Computed values

At the r2SCAN on r2SCAN+rVV10 geometries level, a vacuum-separated ZrO2 (-101) slab containing 8 cation layers and constructed from the monoclinic structure (space group P21/c) (at +3% biaxial strain, bare) (remark: not checked against measurements) shows a surface energy (mean of both faces, relative to the equally strained crystal) of 1.30 J/m2, an energy relative to the bulk monoclinic (P21/c) phase without strain of 444.7 meV per cation, an energy of the equally strained crystal that it was cut from relative to the bulk monoclinic (P21/c) phase without strain of 63.7 meV per cation and a magnitude of the difference between its faces' vacuum levels of 0.00 eV.
According to HSE06 on r2SCAN+rVV10 geometries, an unsupported 8-cation-layer (110) slab cleaved from ferroelectric o-HfO2 (Pca21) (polar axis c, with 3 × (O replaced by NH) on each face per 36 Å² cell) (remark: not checked against measurements) has a surface energy (mean of both faces, relative to the crystal and free NH3 and H2O at 0 K) of 2.94 J/m2, an energy relative to the bulk monoclinic (P21/c) phase and free NH3 and H2O at 0 K of 907.9 meV per cation, an energy of the crystal that it was cut from relative to the bulk monoclinic (P21/c) phase of 72.4 meV per cation and an energy change from the bare film (per O replaced by NH, taking up NH3 and giving off H2O, negative if favorable) of 0.964 eV.
At the r2SCAN+rVV10 level, a vacuum-separated Hf0.5Zr0.5O2 (100) slab containing 6 cation layers and constructed from the monoclinic structure (space group P21/c) (Hf and Zr in alternate planes, with 1 NH3 taken up on each face per 27 Å² cell) (remark: not checked against measurements) shows a surface energy (mean of both faces, relative to the crystal and free NH3 at 0 K) of 1.08 J/m2, an energy relative to the bulk monoclinic (P21/c) phase and free NH3 at 0 K of 307.3 meV per cation and an energy change from the bare film (per NH3 taken up, negative if favorable) of -1.691 eV.